Computed values

At the DFT-PBEsol level, ordered K0.4Na0.6Br (space group I4/mmm, #139) shows a formation enthalpy of -1.72 eV/atom.
At the DFT-r2SCAN level, zircon-type ScPO4 (space group I41/amd) (+1.5% uniaxial strain along [110], other dimensions held) shows a theoretical lowest direct bandgap of 5.443 eV.
At the DFT-r2SCAN level, GdErV2O8 (space group I-4m2) (+3.6% shear strain between [110] and [001]) shows a magnetization M of 0.83 Bohr magnetons per atom.
At the SCAN level, BaAl2TiO6 (space group P4/mmm) (remark: doubtful: it includes the strain energy of another functional's geometry) shows a formation enthalpy of -2.88 eV/atom.
At the PBE+D3(BJ) level, InS (space group P-6m2) shows a polycrystalline shear modulus in the Voigt-Reuss-Hill approximation of 16.55 GPa, an isotropic Young's modulus in the Voigt–Reuss–Hill (VRH) scheme of 41.81 GPa, an elastic stiffness c11 of 74.20 GPa, an elastic stiffness c12 of 26.46 GPa and an elastic stiffness c13 of 13.57 GPa.
According to PBE+D3(BJ), AlBAs2 (space group P-6m2, #187) has a volume of 20.9 Å³/atom.
At the DFT (LDA) level, MnCoSi (space group P63/mmc, #194) shows a formation enthalpy of -0.42 eV/atom.
According to DFT-PBEsol, K2TaNbO6 (space group Fm-3m) has a bulk modulus of 197 GPa.
At the r2SCAN+D3(BJ) level, GaAlSeS (space group P3m1, #156) (+1.2% equibiaxial strain in (0001)) shows a theoretical electronic band gap of 1.53 eV.
According to PET-OMAD-S (machine-learned potential), Hf2TaNbC4 (space group I4/mmm) has a polycrystalline shear modulus in the Voigt-Reuss-Hill approximation of 164.2 GPa, an isotropic Young's modulus in the Voigt–Reuss–Hill (VRH) scheme of 407.0 GPa, a highest zone-center phonon frequency of the computed cell of 663.4 cm⁻¹ and an E − E(P4/mmm ordering) of 3.241 meV atom⁻¹.
According to DFT-PBE, B20 CrSi (+1.5% strain applied along the [111] axis) has a D(E) averaged from about 0.2 eV below to about 0.2 eV above EF of 1.048 states/eV per atom.
According to DFT-PBE, MnFeCoSi (space group I-4, #82) has an a-axis length of 9.096 Å and a lattice parameter c of 4.613 Å.
At the GFN1-xTB (tight binding) level, Rh (space group Fm-3m) shows a bulk modulus of 194 GPa. In experiments on it, the bulk modulus is 270.4 GPa (300 K).
At the DFT-r2SCAN level, YSc2In2N5 (space group Immm, #71) (+1.6% equibiaxial strain in (001)) shows a static dielectric constant of 60.9.
According to r2SCAN+rVV10, Ge2Si5C5 (space group Cm, #8) has a D(E) averaged from about 0.4 eV below to about 0.4 eV above EF of 0.120 states/eV per atom.
At the DFT (LDA) level, KYSn2O6 (space group Amm2) (at 7.5 GPa) shows a reciprocal of the direction-averaged inverse hole effective mass of 1.594 m_e.
At the DFT-PBE level, PrAlSn (space group I41md, #109) (+3% equibiaxial strain in (001)) shows a D(E) averaged from about 0.2 eV below to about 0.2 eV above EF of 2.231 states/eV per atom, an electron spin polarization in an energy window around EF of 84.33 %, a maximum local spin moment of 2.157 μ_B, a strain energy Es of 13.40 meV atom⁻¹ and an average in-plane stress (tensile positive) of 1.999 GPa.
At the PBE+U level, RbMgHBr2 (space group Pmmm, #47) (remark: doubtful) shows a reciprocal of the direction-averaged inverse hole effective mass of 1.775 m_e.
At the PET-OMat-S (machine-learned potential) level, Co4B3 (space group C2/c, #15) shows a polycrystalline shear modulus in the Voigt-Reuss-Hill approximation of 95.97 GPa, an isotropic Young's modulus in the Voigt–Reuss–Hill (VRH) scheme of 256.4 GPa, a Hill-averaged Poisson ratio of 0.336, an isotropic aggregate VP of 7.104 km s⁻¹, a transverse sound velocity vt of the polycrystalline aggregate of 3.532 km s⁻¹ and a θD^el of 583.5 K.
According to DFT-r2SCAN, Sc2PCl3 (space group P4/mmm, #123) has a D(E) averaged from about 0.2 eV below to about 0.2 eV above EF of 0.259 states/eV per atom.
According to PET-OMat-S+D3(BJ) (machine-learned potential), Ti2N2ClBr (space group Pmm2, #25) has a polycrystalline shear modulus in the Voigt-Reuss-Hill approximation of 34.57 GPa and an isotropic Young's modulus in the Voigt–Reuss–Hill (VRH) scheme of 83.43 GPa.
At the DFT-PBE level, LiGdOS (space group P4/nmm) shows a volume of 16.2 Å³/atom.
At the DFT-PBEsol level, HfWTi2O8 (space group Pmmm, #47) (+2.4% equibiaxial strain in (001)) (remark: doubtful) shows a D(E) averaged from about 0.4 eV below to about 0.4 eV above EF of 0.457 states/eV per atom, an electron spin polarization in an energy window around EF of 32.45 % and a maximum local spin moment of 0.422 μ_B.
According to PET-OMat-S (machine-learned potential), Sc2InN3 (space group Immm, #71) has a wavenumber of the lowest-lying optical phonon at the Brillouin zone centre (negative if imaginary) of 137.4 cm⁻¹.
At the HSE06@PBE level, an isolated sheet of MoSeTe (uniaxial strain εyy = +0.75%, y in-plane and ⊥ shortest lattice vector) (remark: doubtful) shows an electron affinity χ of 3.88 eV.
According to optB86b-vdW, InGaSeTe (space group P-3m1) has a volume of 30.1 Å³/atom.
At the DFT-PBEsol level, Y2Sc2AlInN6 (space group P2/m, #10) (-1.5% equibiaxial strain in (001)) shows a strain energy Es of 7.811 meV atom⁻¹ and an average in-plane stress (tensile positive) of -6.862 GPa.
According to DFT-PBEsol, La2PtZnGe2 (space group P-6m2, #187) has a D(E) averaged from about 0.2 eV below to about 0.2 eV above EF of 0.615 states/eV per atom.
According to DFT-PBE, TaNbN (space group Cm, #8) has a volume of 13.6 Å³/atom.
According to HSE06@PBE, CaCdHg6S8 (space group P-42m, #111) (8 GPa) has a theoretical lowest direct bandgap of 1.256 eV.
At the DFT (LDA) level, Ca2ZrTiO6 (space group Pmm2, #25) (remark: doubtful) shows a reciprocal of the direction-averaged inverse hole effective mass of 1.706 m_e.
According to WC, ScN (space group Fm-3m, #225) (at the lattice parameters of InN) has a polycrystalline shear modulus in the Voigt-Reuss-Hill approximation of 116.3 GPa, an isotropic Young's modulus in the Voigt–Reuss–Hill (VRH) scheme of 266.8 GPa, an elastic stiffness c11 of 227.8 GPa, an elastic stiffness c12 of 74.87 GPa, an elastic stiffness c44 of 154.1 GPa and a Hill-averaged Poisson ratio of 0.147.